DFT results

zinc-blende GaSb (space group F-43m), (110) surface, 8.6 Å film by WC => E_vac − E_CBM 4.00 eV; vs measured: electron affinity = 4.06 eV (single crystal, (110) face, photoelectric threshold minus gap)